Calculations on the (100) surface of LiCaBi (Pnma) (3.8 Å film) with DFT (r2SCAN) yield a surface formation energy of 0.58 J/m2.
With DFT (r2SCAN), we obtain for the (100) facet of CaBe2Ge2-type Ni2CeAs2 (film 8.3 angstroms in thickness) a surface formation energy of 1.02 J/m2.
With DFT (PBEsol), we obtain for the (010) facet of Ga2In2P3As (Cm, no. 8) (film 8.1 angstroms in thickness) a surface formation energy of 0.60 J/m2.
With DFT (PBEsol), we obtain for the (100) facet of BiCuSF2 (Cmcm, no. 63) (film 3.8 angstroms in thickness) a surface formation energy of 0.22 J/m2.
With DFT (r2SCAN), we obtain for the (10-10) facet of Ni3Mg2As (P63/mmc, no. 194) (film 12.9 angstroms in thickness) a surface formation energy of 1.61 J/m2.
Calculations on the (100) facet of CoYb3 (Pnma, no. 62) (film 7.1 angstroms in thickness) with HISS (remark: doubtful: it includes the strain energy of another functional's geometry) yield a surface formation energy of 0.51 J/m2.
With r2SCAN+rVV10, we obtain for the (010) surface of CrRh5 (Cmmm) (22.4 Å film) (remark: doubtful: it includes the strain energy of another functional's geometry) a surface formation energy of 2.85 J/m2.
With hybrid DFT (HSE06), we obtain for the (100) facet of Ga2AuPt2 (P4/mbm, no. 127) (film 14.8 angstroms in thickness) (remark: doubtful: it includes the strain energy of another functional's geometry) a surface formation energy of 1.40 J/m2.
With HISS, we obtain for the (110) facet of Al3Rh2Fe (P4/mmm, no. 123) (film 4.1 angstroms in thickness) (remark: doubtful: it includes the strain energy of another functional's geometry) a surface formation energy of 1.79 J/m2.
With hybrid DFT (HSE06), we obtain for the (001) facet of In3Te (Pnma, no. 62) (film 9.7 angstroms in thickness) (remark: doubtful: it includes the strain energy of another functional's geometry) a surface formation energy of 0.23 J/m2.
Calculations on the (100) surface of BaLaFeO4 (I4mm) (3.8 Å film) with DFT (r2SCAN) yield a surface formation energy of 0.75 J/m2.
With r2SCAN+D3(BJ)-ATM, we obtain for the (100) facet of Ag2GeSSe2 (Cmc21, no. 36) (film 6.1 angstroms in thickness) a surface formation energy of 0.27 J/m2.
With DFT (LDA), we obtain for the (001) facet of Sn6Ni4Y (I-42m, no. 121) (film 4.6 angstroms in thickness) (remark: doubtful: it includes the strain energy of another functional's geometry) a surface formation energy of 1.25 J/m2.
Calculations on the (110) facet of Al8Ru (I4/mmm, no. 139) (film 11.9 angstroms in thickness) with DFT (r2SCAN) yield a surface formation energy of 1.19 J/m2.
With WC, we obtain for the (110) surface of Al2GeS (I-42d) (7.9 Å film) (remark: doubtful: it includes the strain energy of another functional's geometry) a surface formation energy of 0.71 J/m2.
With DFT (r2SCAN), we obtain for the (001) facet of NaHF2 (Pnnm, no. 58) (film 10.3 angstroms in thickness) a surface formation energy of 0.37 J/m2.
With hybrid DFT (HSE06), we obtain for the (100) facet of BiYSe (P4/nmm, no. 129) (film 4.2 angstroms in thickness) (remark: doubtful: it includes the strain energy of another functional's geometry) a surface formation energy of 0.22 J/m2.
Calculations on the (101) surface of Ag4Cu (I4/m) (10.0 Å film) with DFT (LDA) (remark: doubtful: it includes the strain energy of another functional's geometry) yield a surface formation energy of 1.49 J/m2.
Calculations on the (100) surface of TaNi4Ga (C2/m) (4.2 Å film) with r2SCAN+rVV10 yield a surface formation energy of 2.26 J/m2.
With DFT (LDA), we obtain for the (111) facet of Ir3Ru (Pm-3m, no. 221) (film 11.0 angstroms in thickness) (remark: doubtful: it includes the strain energy of another functional's geometry) a surface formation energy of 3.00 J/m2.
Calculations on the (11-20) facet of Ni2Co3Rh (P3m1, no. 156) (film 3.8 angstroms in thickness) with vdW-DF-C09 (remark: doubtful: it includes the strain energy of another functional's geometry) yield a surface formation energy of 3.24 J/m2.
Calculations on the (110) facet of InPdCa2 (P4/mmm, no. 123) (film 5.0 angstroms in thickness) with DFT (r2SCAN) yield a surface formation energy of 0.63 J/m2.
With hybrid DFT (HSE06), we obtain for the (10-10) facet of SrRa2Po3 (P-3m1, no. 164) (film 8.7 angstroms in thickness) (remark: doubtful: it includes the strain energy of another functional's geometry) a surface formation energy of 0.54 J/m2.
Calculations on the (10-10) facet of Nb (P63/mmc, no. 194) (film 14.1 angstroms in thickness) with MACE-MPA-0 (machine-learned potential) yield a surface formation energy of 1.80 J/m2. In the lab, Nb (Im-3m) shows a mean surface energy of 2.21 J/m² (at melting point, in vacuum, zero creep).
Calculations on the (11-20) facet of InNbHfC (P-3m1, no. 164) (film 6.4 angstroms in thickness) with SevenNet-0 (machine-learned potential) yield a surface formation energy of 1.80 J/m2.
With DFT (PBEsol), we obtain for the (110) facet of Mo5NbTa4 (P4/mmm, no. 123) (film 6.8 angstroms in thickness) a surface formation energy of 3.07 J/m2.
With hybrid DFT (HSE06), we obtain for the (111) facet of SnZr3 (Pm-3m, no. 221) (film 10.2 angstroms in thickness) (remark: doubtful: it includes the strain energy of another functional's geometry) a surface formation energy of 1.49 J/m2.
With r2SCAN+SOC, we obtain for the (101) surface of Ta2Al (I4/mcm) (9.9 Å film) a surface formation energy of 2.57 J/m2.
Calculations on the (010) facet of SnIn2TeO8 (Cmmm, no. 65) (film 10.5 angstroms in thickness) with r2SCAN+D3(BJ) yield a surface formation energy of 0.85 J/m2.
Calculations on the (11-20) facet of ZnBeS2 (Cm, no. 8) (film 5.4 angstroms in thickness) with DFT (r2SCAN) yield a surface formation energy of 0.57 J/m2.
With hybrid DFT (HSE06), we obtain for the (010) facet of PdCs2Te2 (Immm, no. 71) (film 12.3 angstroms in thickness) a surface formation energy of 0.33 J/m2.
With DFT (LDA), we obtain for the (110) facet of PdAg2O2 (C2/m, no. 12) (film 8.5 angstroms in thickness) (remark: doubtful: it includes the strain energy of another functional's geometry) a surface formation energy of 1.69 J/m2.